We ran harmonic transition-state theory on RPBE//rev-vdW-DF2 on SiF₄* → SiF₃* + F* on Si-terminated tetragonal MoSi₂(112) with 7.3 preadsorbed Si atoms/nm² (1.24 nm² cell) (remark: the surface itself rearranges; the layer rearranges into a lower form than its reference; the search may have missed a lower arrangement of the layer) and found that its log10(k_rev/s⁻¹) at 300 °C, per site at unit coverages is -0.5. When the gas-phase reaction CuCp(NCMe) → CuCp + MeCN (NCMe: acetonitrile) is calculated with ωB97M(2)//PBE0-D3(BJ) (remark: this method missed its lab check), the bond dissociation enthalpy (BDE) at 298 K is 169.3 kJ/mol.